DFT results

Na2(NH3)3BC3N3 [Cmc21] was studied in r²SCAN+rVV10 shifted to the HSE06 gap, where its onset of direct absorption at 1 per μm equals 3.53 eV, its computed onset above band gap equals 0.28 eV, its onset of direct absorption at 10 per μm equals 4.18 eV, its direct absorption at 589 nm equals 0.00 per μm and its efficiency of an ideal solar cell 0.5 μm thick by direct absorption equals 1.3 %.
Within r²SCAN+rVV10 shifted to the HSE06 gap, Tl$_2$PaI$_4$Br$_2$ [C2/m, no. 12] is found to have an onset of direct absorption at 1 per μm of 4.06 eV, a computed onset above band gap of 1.15 eV, an onset of direct absorption at 10 per μm of 5.17 eV, a direct absorption at 589 nm of 0.00 per μm and an efficiency of an ideal solar cell 0.5 μm thick by direct absorption of 0.9 %.
Tl$_2$PbP$_2$O$_7$ [R32, no. 155] was studied in r²SCAN shifted to the HSE06 gap, where its onset of direct absorption at 1 per μm equals 4.62 eV, its computed onset above band gap equals 1.03 eV, its onset of direct absorption at 10 per μm equals 4.68 eV, its direct absorption at 589 nm equals 0.00 per μm and its efficiency of an ideal solar cell 0.5 μm thick by direct absorption equals 0.0 %.
Within r²SCAN shifted to the HSE06 gap, Cs$_2$AgClF$_8$ [Immm, no. 71] is found to have an onset of direct absorption at 1 per μm of 4.22 eV, a computed onset above band gap of 0.84 eV, an onset of direct absorption at 10 per μm of 4.93 eV, a direct absorption at 589 nm of 0.00 per μm and an efficiency of an ideal solar cell 0.5 μm thick by direct absorption of 0.1 %.
Within r²SCAN shifted to the HSE06 gap, Ca3Al3NbSi2O14 [P321] is found to have an onset of direct absorption at 1 per μm of 5.68 eV, a computed onset above band gap of 0.09 eV, an onset of direct absorption at 10 per μm of 5.68 eV, a direct absorption at 589 nm of 0.00 per μm and an efficiency of an ideal solar cell 0.5 μm thick by direct absorption of 0.0 %.
Within r²SCAN+rVV10 shifted to the HSE06 gap, Rb$_3$Cd$_2$Cl$_4$F$_3$ [Imm2, no. 44] is found to have an onset of direct absorption at 1 per μm of 5.45 eV, a computed onset above band gap of 0.65 eV, an onset of direct absorption at 10 per μm of 6.43 eV, a direct absorption at 589 nm of 0.00 per μm and an efficiency of an ideal solar cell 0.5 μm thick by direct absorption of 0.0 %.
Within r²SCAN shifted to the HSE06 gap, CaB12H12 [C2/c] is found to have an onset of direct absorption at 1 per μm of 6.63 eV, a computed onset above band gap of 0.25 eV, an onset of direct absorption at 10 per μm of 6.93 eV, a direct absorption at 589 nm of 0.00 per μm and an efficiency of an ideal solar cell 0.5 μm thick by direct absorption of 0.0 %.
Ba$_2$PbNpO$_6$ [C2/m, no. 12] was studied in r²SCAN shifted to the HSE06 gap, where its onset of direct absorption at 1 per μm equals 3.18 eV, its computed onset above band gap equals 0.20 eV, its onset of direct absorption at 10 per μm equals 3.29 eV, its direct absorption at 589 nm equals 0.00 per μm and its efficiency of an ideal solar cell 0.5 μm thick by direct absorption equals 2.9 %.
Within r²SCAN shifted to the HSE06 gap, Zn$_3$WN$_4$ [I$\bar{4}$2m, no. 121] is found to have an onset of direct absorption at 1 per μm of 3.66 eV, a computed onset above band gap of 0.33 eV, an onset of direct absorption at 10 per μm of 4.15 eV, a direct absorption at 589 nm of 0.00 per μm and an efficiency of an ideal solar cell 0.5 μm thick by direct absorption of 0.6 %.
Ba$_6$ZnMn$_2$Cl$_6$F$_{12}$ [P$\bar{3}$, no. 147] was studied in r²SCAN+U shifted to the HSE06 gap, where its onset of direct absorption at 1 per μm equals 6.43 eV, its computed onset above band gap equals 1.15 eV, its onset of direct absorption at 10 per μm equals 7.08 eV, its direct absorption at 589 nm equals 0.00 per μm and its efficiency of an ideal solar cell 0.5 μm thick by direct absorption equals 0.0 %.
Ag2Cd3Cl8 [C2/m] was studied in r²SCAN+rVV10 shifted to the HSE06 gap, where its onset of direct absorption at 1 per μm equals 4.14 eV, its computed onset above band gap equals 0.27 eV, its onset of direct absorption at 10 per μm equals 5.31 eV, its direct absorption at 589 nm equals 0.00 per μm and its efficiency of an ideal solar cell 0.5 μm thick by direct absorption equals 0.0 %.
KScCl2F2 [P4/mmm] was studied in r²SCAN shifted to the HSE06 gap, where its onset of direct absorption at 1 per μm equals 6.14 eV, its computed onset above band gap equals 0.04 eV, its onset of direct absorption at 10 per μm equals 6.19 eV, its direct absorption at 589 nm equals 0.00 per μm and its efficiency of an ideal solar cell 0.5 μm thick by direct absorption equals 0.0 %.